Calculated properties

Compound; Symmetry; System; Theory; Remark; Total spin magnetic moment of the cell [Bohr magnetons]; Highest spin moment of any atom [Bohr magnetons]
Al2O3; R3m; Zn substituting for Al (6-fold site), 1 in 14; r²SCAN; -; 1; 0.119
MoAsBr; -; S substituting for Br in a sheet, 1 in 12; PBEsol; doubtful: the moment doesn't fit the electron count, so bands are partly filled on this k-mesh; 0.500; 0.046
InBAlAs3; Imm2; Al_i[0] defect, calculated in a cell of 30 atoms; r²SCAN; -; 1; 0.053
zinc thiochromite; I4_1/amd; Sb_S defect, substitution level 1/16; r²SCAN; -; 23; 2.805
lithium hydroxide; P4/nmm; V_Li[0] defect, calculated in a cell of 48 atoms; PBEsol+D3(BJ); -; 1; 0.183
CsCNS; Pnma; B_C defect, 12.5% B doping; PBEsol; -; 1; 0.352
ScLuAl2O6; P-3m1; F_O defect (site 1 of 3), substitution level 1/18; PBEsol; -; 0.900; 0.219
3C-aluminum nitride; -; V_N[0] defect, calculated in a cell of 54 atoms; PBEsol; doubtful: the moment doesn't fit the electron count, so bands are partly filled on this k-mesh; 0.774; 0.016